Computed values

Q: What does rev-vdW-DF2 give for adsorbed CO2 on Ru(0001)?
A: The zero-point energy change on adsorption is -0.02 eV, the net Bader charge on the adsorbate is -0.87 e, the work function change on adsorption (one adsorbate per 1.02 nm²) is 0.36 eV and the highest harmonic wavenumber of the adsorbate is 1289 cm-1.

Task: estimate the PBE0-D3(BJ)//ωB97X-D3(BJ) result for the gas-phase dissociative electron attachment e⁻ + ZnMe(CH2Ph) → Zn(CH2Ph)⁻ + CH3 (remark: not checked against measurements).
Answer: thermochemical threshold energy at 0 K 1.65 eV

Q: What does r²SCAN+rVV10 give for the reaction O-Zr(C5H5)(NMe2)2* + O3 → O-Zr(NMe2)2(C5H5O3)* (oxidant's insertion; following O-H* + ZrCp(NMe2)3 → O-Zr(C5H5)(NMe2)2* + HNMe2; the grafted Zr is bonded to two O of the surface) on monoclinic ZrO2(-111) ALD starting surface with 4.5 bridging hydroxyls (OH) per nm² (1.33 nm² surface cell)?
A: The C-O distance at the transition state (a bond that the reaction forms, shorter of two) is 1.86 Å, the C-O distance at the transition state (a bond that the reaction forms, longer of two) is 2.23 Å and the lower bound on the transition state's imaginary frequency is 325 cm-1.

Task: estimate the LAK with a full core hole on r²SCAN geometries result for an O atom (neighbours Zn at 1.96 Å (which has 4 O), Ga at 2.03 Å (5 O), In at 2.13 Å (5 O), In at 2.29 Å (6 O); 2.71 Å from the defect) at an O vacancy (charge +2; the missing O was bonded to 1 In, 1 Ga and 2 Zn; nearest metals Zn at 2.2 Å, Zn at 2.4 Å, In at 2.4 Å, Ga at 3.0 Å and In at 3.6 Å) in amorphous InGaZnO4 (a-InGaZnO4) (broadening of 1 eV, energy axis shifted so the ZnO peak matches experiment) (remark: not checked against measurements; a learned potential made the glass; includes a lasting rearrangement of the glass).
Answer: peak cross-section of the O K-edge absorption (1st of 3 peaks) 1.08 Mb, peak cross-section of the O K-edge absorption (2nd of 3 peaks) 0.51 Mb and peak cross-section of the O K-edge absorption (3rd of 3 peaks) 0.56 Mb

Task: estimate the DD-PBE0 on r²SCAN geometries result for an excess Be atom in non-crystalline SiO2 (q = 0, ensemble mean over amorphous models, lowest-energy site in each) (remark: not checked against measurements; a learned potential made the glass).
Answer: solution energy (against a free Be atom) -3.29 eV

Q: What does ωB97M-V//ωB97X-D3(BJ) give for gaseous BH3(NMe3) (name: trihydrido(trimethylamine)boron)?
A: The change in the cation's energy on relaxing from the neutral's geometry is -1.45 eV.

Task: estimate the rev-vdW-DF2 result for MoOCl4(ads) on Mo5Si3(110) with Si termination.
Answer: zero-point energy change on adsorption 0.02 eV, net Bader charge on the adsorbate -2.17 e, work function change on adsorption (one adsorbate per 1.01 nm²) 0.77 eV and highest harmonic wavenumber of the adsorbate 674 cm-1

Task: estimate the HSE06 on r²SCAN+rVV10 geometries result for a T-phase (P42/nmc) HfO2 (001) film with 6 layers of metal ions and vacuum on both sides (NH3 adsorbed on both surfaces at 2 per 25 Å² each, indexed to lattice parameters 3.6, 3.6 and 5.2 Å) (remark: this method missed its lab check; it may have no barrier to the lower form; sensitive to the arrangement of H; only metastable; the k-mesh can miss a band edge).
Answer: ionisation energy (from the bulk band edge, mean of both faces) 5.29 eV

Task: estimate the ωB97X-D3(BJ) result for gaseous PH2Me (name: methylphosphine).
Answer: zero-point energy 1.498 eV, lowest harmonic wavenumber 235 cm-1 and highest harmonic wavenumber 3168 cm-1

Task: estimate the HSE06 on r²SCAN geometries result for an O atom (of a hydroxyl; neighbours In at 2.12 Å (which has 6 O), Zn at 2.15 Å (5 O), In at 2.34 Å (6 O); H at 1.005 Å; 1.0 Å from the defect) at interstitial H (charge +1; as a hydroxyl; nearest metals In at 2.5 Å, In at 2.7 Å, In at 2.8 Å, Zn at 2.8 Å and In at 2.9 Å) in amorphous In-Ga-Zn oxide (In:Ga:Zn = 2:1:2) (remark: such values missed their lab check; a learned potential made the glass; includes a lasting rearrangement of the glass).
Answer: quadrupole coupling C_Q of ¹⁷O -4.02 MHz and field-gradient asymmetry η 0.86

Task: estimate the r²SCAN+rVV10 result for wurtzite AlN with Mg on 25% of the cation sites and Ta on 12.5% of the cation sites ((0001) film at -2% biaxial strain, one quasi-random Al30Mg12Ta6N48 cell).
Answer: effective coordination number of N 3.8 and mean bond length of N 1.917 Å

Q: What does RPBE on rescaled PBEsol geometries give for a freestanding 1.27-nm-diameter nanowire oriented along the [100] direction of AlCo [Pm-3m] (wire stoichiometry Al16Co16, 32 atoms in the 1D unit cell) (remark: this method missed its lab check on elements' work functions)?
A: The work function is 4.13 eV.

Q: What does PBE0-D3(BJ) on r²SCAN+rVV10 geometries give for the reaction Si-CH3 + CH3OH → Si-OCH3 + CH4 of one molecule with one Si-CH3 bond in OSG (SiCOH) with two methyl groups per three Si atoms (modeled as Si27C18O45H54) (lowest obtained in a survey of bonds of the same type) (remark: barely checked against measurements; the glass is a bond-switching model; probably about 0.2 eV too low, to judge by coupled cluster on molecules)?
A: The transition-state energy (relative to the free gas and the empty glass) is 1.50 eV.

Task: estimate the a collision-limit estimate on r²SCAN-D4//PBE0-D3(BJ) result for the gas-phase reaction ZrCp2Cl2 → ZrCpCl2 + Cp (remark: not checked against measurements).
Answer: log10 of an upper bound on the high-pressure rate constant in s⁻¹ (200 °C) -17.3, log10 of an upper bound on the high-pressure rate constant in s⁻¹ (300 °C) -10.7 and log10 of an upper bound on the high-pressure rate constant in s⁻¹ (400 °C) -6.0

Task: estimate the r²SCAN-D4//ωB97X-D3(BJ) result for dissociative electron capture by gaseous GeF(NH2)3 to give Ge(NH2)3⁻ and atomic fluorine (remark: not checked against measurements).
Answer: thermochemical threshold energy at 0 K 4.10 eV

Q: What does RPBE give for a Si dangling bond (backed by three Si, a centre of the Pb family) near the interface of Si4O5N2 on Si(001) (0.9 Å into the Si from interface 1, total charge 0, reaction: Si• + H2 → Si-H + H) (remark: one path at one site in one model; the released atom ends up bonded, not free; the same calculation in HSE06 missed its lab check)?
A: The reverse barrier is 0.27 eV.

Q: What does r²SCAN+rVV10 give for the reaction O-H* + CoCp(CO)2 → O-Co(CO)2* + CpH (CoCp(CO)2 = dicarbonyl(cyclopentadienyl)cobalt) on methylated amorphous SiO2 (a model of SiOCH), with 2.8 Si-CH3 and 1.4 OH per nm² (1.45 nm² cell) (remark: not checked against measurements; a structure isn't fully relaxed; one patch of a glass that a learned potential made; the slab may have a lower form)?
A: The reaction energy (from the separated reactants to the separated products) is 1.64 eV and the desorption energy of the gaseous product is 0.84 eV.

Task: estimate the r²SCAN+rVV10//rev-vdW-DF2 result for the reaction Ru(tmm)(CO)2* → Ru(CO)2* + tmm* on Ru/Si-terminated CsCl-type RuSi(110) (tmm: trimethylenemethane) (remark: this method puts whole depositions too far uphill).
Answer: reaction energy (each species adsorbed separately) 0.14 eV

Task: estimate the rev-vdW-DF2 result for SiH4 on an otherwise clean Ni(100) surface (coverage 1.04 per nm², reacted: split into SiH (on Ni) and 3 × H (on Ni), 3 Si-H bonds opened).
Answer: shortest bond from adsorbate Si to surface Ni 2.20 Å

Task: estimate the RPBE on rescaled r²SCAN geometries result for a freestanding 1.98 nm thick membrane with (111) surface orientation, made of TiSi2 [Fddd] (slab of 32 atomic planes at 300 K, two silicon-terminated surfaces, each cut 0.28 Å above the next silicon plane, current flow parallel to [10-1], indexed with a shortest and c longest) (remark: not checked against measurements; partly reconstructed from the ideal cut).
Answer: ballistic conductance per width (Fermi level shifted by -0.2 eV) 11.9 G₀/nm, ballistic conductance per width (Fermi level shifted by -0.1 eV) 12.1 G₀/nm, ballistic conductance per width (Fermi level shifted by +0.1 eV) 9.33 G₀/nm and ballistic conductance per width (Fermi level shifted by +0.2 eV) 8.84 G₀/nm

Q: What does RPBE ΔSCF on r²SCAN+rVV10 geometries give for an S atom (bonded to H and C, and to Ir of the surface) of intact adsorbed BuSH on bare Ir(111) (coverage 0.98 per nm²) (remark: not checked against measurements)?
A: The core-level S 2p3/2 binding-energy shift (relative to S bonded to H and C in gaseous BuSH, after adding the adsorbate-free surface's work function) is -0.07 eV.

Task: estimate the r2SCAN result for the complex formed by C replacing O and N replacing O in ordered Hf0.5Zr0.5O2 [Pc] (orthorhombic (polar), (001) planes occupied alternately by Hf and Zr, defect charge +1, O site with CN = 4, C1 local symmetry).
Answer: bond length C-N (at the defect) 1.313 Å and net spin moment 0 μB

Task: estimate the RPBE//rev-vdW-DF2 result for the reaction Al(acac)(CH3)* → Al(CH3)* + acac* on Al-terminated RuAl(100) (acac: acetylacetonate) (remark: this method puts whole depositions too far uphill).
Answer: reaction energy (each species adsorbed separately) 1.73 eV

Q: What does scalar-relativistic r²SCAN give for an isolated pair of neutral He and I atoms (lowest electronic state found, positive if the I end is positive)?
A: The dipole moment (2.4 Å apart) is -0.38 D, the dipole moment (2.6 Å apart) is -0.25 D, the dipole moment (2.8 Å apart) is -0.16 D and the dipole moment (3 Å apart) is -0.10 D.